First-principles data

a Ge dangling bond with three Ge back-bonds in the near-interface region of Ge(001) covered by GeO<sub>2</sub>, model 2 (2.3 Å into the Ge from interface 1, total charge 0, reaction: Ge• + H2 → Ge-H + H) was studied in HSE06 (remark: one path at one site in one model; not checked against measurements), where its reaction energy from isolated reactants to isolated products equals 1.40 eV.